{"formula": "Cu", "sg": "Fm-3m", "case": "Mo-F pair (Mo on Cu's site and F on Cu's site), 108-site supercell", "xc": "RPBE on rescaled r2SCAN geometries", "remark": "not checked against measurements; only an order of magnitude, with no vibrational entropy", "log10 of the equilibrium association constant K = [XY]/([X][Y]) in dilute solution at 100 °C (pair and free-solute concentrations per host atom)": 2.7, "log10 of the equilibrium association constant K = [XY]/([X][Y]) in dilute solution at 400 °C (pair and free-solute concentrations per host atom)": 1.5}